Ta3S2 (P21)
functional: r²SCAN
net magnetic moment μ: 0.00 μ_B/atom

La2MgZrO6 (P21/c)
functional: r²SCAN
net magnetic moment μ: 0.00 μ_B/atom

Pm2SnI2 (promethium tin iodide) (R-3m)
functional: optB86b-vdW
remark: 4f moments left out
net magnetic moment μ: 0.00 μ_B/atom

ZrTc2Sb (zirconium technetium antimonide) (Fm-3m)
functional: r²SCAN
net magnetic moment μ: 0.00 μ_B/atom

NbIO6 (P-421m)
functional: r2SCAN+rVV10
net magnetic moment μ: 0.00 μ_B/atom

CuScS2 (copper scandium sulfide) (P2/m)
functional: r2SCAN+rVV10
net magnetic moment μ: 0.00 μ_B/atom

titanium(III) phosphide (P63/mmc)
functional: r²SCAN
net magnetic moment μ: 0.00 μ_B/atom

intermetallic Ba2Sc2Cu13 (P3m1)
functional: r²SCAN
net magnetic moment μ: 0.00 μ_B/atom

intermetallic NdRh2In7 (I4/mmm)
functional: r²SCAN
remark: 4f moments left out
net magnetic moment μ: 0.00 μ_B/atom

TlAl4P3S2 (P-4m2)
functional: rev-vdW-DF2
net magnetic moment μ: 0.00 μ_B/atom

GdNi2 (Fd-3m)
functional: r²SCAN
net magnetic moment μ: 2.35 μ_B/atom
expt.: saturation moment per atom 2.37 μB (C15 Laves (MgCu2 type))

Ca2HgBr6 (calcium mercury bromide) (R-3)
functional: rev-vdW-DF2
net magnetic moment μ: 0.00 μ_B/atom

K3LuI6 (potassium lutetium iodide) (C2)
functional: r2SCAN+rVV10
net magnetic moment μ: 0.00 μ_B/atom

RhPb (Pm-3m)
functional: r2SCAN+rVV10
net magnetic moment μ: 0.00 μ_B/atom

PbTiO4 (lead titanium oxide) (P-421m)
functional: r²SCAN
net magnetic moment μ: 0.00 μ_B/atom

Cd2P3Cl (C2/c)
functional: r2SCAN+rVV10
net magnetic moment μ: 0.00 μ_B/atom